We ran GGA-PBEsol on anatase TiO2 (space group I41/amd) (+1% uniaxial strain along [110]) and found that its theoretical band-gap energy is 2.07 eV. Experiment gives unstrained TiO2 (anatase, I41/amd) a band gap of 3.25 eV.